Within SevenNet-l3i5+D3(BJ) (machine-learned potential), the (001) surface of LiYF4 (I41/a) (8.0 Å film) is found to have a surface formation energy of 0.82 J m-2.